DFT results

1. cubic RuMoVTa in F-43m, no. 216: vdW-DF2 electronic DOS in a window of about ±0.2 eV centered on the Fermi energy 0.618 states/eV per atom
2. Mg2AgAl in P63/mmc, on the lattice of Mg2PdAl: r²SCAN+SOC electronic DOS in a window of about ±0.2 eV centered on the Fermi energy 0.253 states/eV per atom
3. rhombohedral VN2S6 in R3, no. 146: rVV10 electronic DOS in a window of about ±0.2 eV centered on the Fermi energy 0.438 states/eV per atom
4. cubic AuPtTi6 in Pm-3, no. 200, keeping the Ti6PtIn lattice: DFT-PBEsol electronic DOS in a window of about ±0.2 eV centered on the Fermi energy 1.172 states/eV per atom
5. tetragonal NiMgSi in P4/nmm, no. 129: DFT-r2SCAN electronic DOS in a window of about ±0.2 eV centered on the Fermi energy 0.489 states/eV per atom
6. orthorhombic Co2Ru2YLaB4 in C222, no. 21, uniaxial [100] strain of +0.75%: DFT (LDA) electronic DOS in a window of about ±0.2 eV centered on the Fermi energy 0.269 states/eV per atom
7. monoclinic CoNiSi2 in P2_1, no. 4, keeping the IrCoSi2 lattice: DFT-PBEsol electronic DOS in a window of about ±0.2 eV centered on the Fermi energy 0.468 states/eV per atom
8. orthorhombic ordered WSi0.5Ge1.5 in Amm2, no. 38: DFT-HSE06 electronic DOS in a window of about ±0.2 eV centered on the Fermi energy 0.081 states/eV per atom, Hill-averaged shear modulus GH 180.1 GPa, Young's modulus E in the Hill approximation 420.0 GPa, isotropic Poisson ratio (VRH) 0.166, polycrystalline longitudinal sound velocity 6.206 km/s, polycrystalline shear wave velocity 3.927 km/s
9. RuAl in P213: r²SCAN+SOC electronic DOS in a window of about ±0.2 eV centered on the Fermi energy 0.724 states/eV per atom
10. monoclinic In2CaSiGe in C2/m, no. 12: optB86b-vdW electronic DOS in a window of about ±0.2 eV centered on the Fermi energy 0.148 states/eV per atom
11. hexagonal SnV4N2O in P-6m2, no. 187, keeping the Ti4SnN2O lattice: DFT-r2SCAN electronic DOS in a window of about ±0.2 eV centered on the Fermi energy 0.950 states/eV per atom
12. L12 Ni3Mn: WC electronic DOS in a window of about ±0.2 eV centered on the Fermi energy 1.098 states/eV per atom, average electron speed at the Fermi level 2.261 10⁵ m/s, degree of spin polarisation around EF 10.23 %, largest on-site spin moment 3.101 μB; vs expt.: ordered moment 3.18 μB (for Mn, ordered alloy, average Mn moment)
13. cubic AuWZr2 in Fm-3m, no. 225: DFT-r2SCAN electronic DOS in a window of about ±0.2 eV centered on the Fermi energy 0.746 states/eV per atom, average electron speed at the Fermi level 4.201 10⁵ m/s
14. Hf3C2 in R3m: v2-sregTM electronic DOS in a window of about ±0.2 eV centered on the Fermi energy 0.587 states/eV per atom
15. monoclinic SnAg4 in C2/m, no. 12: DFT (LDA) electronic DOS in a window of about ±0.2 eV centered on the Fermi energy 0.277 states/eV per atom
16. Cr3Si-type PtTi3, (111) in-plane biaxial strain of -1%: DFT (LDA) electronic DOS in a window of about ±0.2 eV centered on the Fermi energy 1.165 states/eV per atom, strain energy per atom 2.431 meV/atom, average in-plane normal stress (+ tensile, − compressive) -2.607 GPa
17. WTiSi3C5 in P3m1: LAK electronic DOS in a window of about ±0.2 eV centered on the Fermi energy 0.308 states/eV per atom
18. tetragonal InPd6V in P4/mmm, no. 123: DFT-HSE06 electronic DOS in a window of about ±0.2 eV centered on the Fermi energy 0.346 states/eV per atom, degree of spin polarisation around EF 51.19 %, largest on-site spin moment 1.526 μB
19. orthorhombic Nb2TaGe6 in C222, no. 21: DFT-r2SCAN electronic DOS in a window of about ±0.2 eV centered on the Fermi energy 0.366 states/eV per atom
20. trigonal B4N2PAs in P3m1, no. 156, at a pressure of 6 GPa: DFT (LDA) electronic DOS in a window of about ±0.2 eV centered on the Fermi energy 0.065 states/eV per atom
21. hexagonal Ga2Ir in P-62m, no. 189: DFT-HSE06 electronic DOS in a window of about ±0.2 eV centered on the Fermi energy 0.193 states/eV per atom
22. cubic VMo in Pm-3m, no. 221: DFT-HSE06 electronic DOS in a window of about ±0.2 eV centered on the Fermi energy 0.550 states/eV per atom, average electron speed at the Fermi level 7.980 10⁵ m/s
23. ZrGaInAl in Pmmm: DFT-r2SCAN electronic DOS in a window of about ±0.2 eV centered on the Fermi energy 0.385 states/eV per atom, average electron speed at the Fermi level 6.784 10⁵ m/s, direction-averaged ωp 5.843 eV, direction-averaged resistivity scaling figure of merit (ρ0λ) 12.52 10⁻¹⁶ Ω m²
24. rhombohedral Al3B2P4Sb in R3m, no. 160, keeping the Al3B2As4Sb lattice: N12 electronic DOS in a window of about ±0.2 eV centered on the Fermi energy 0.143 states/eV per atom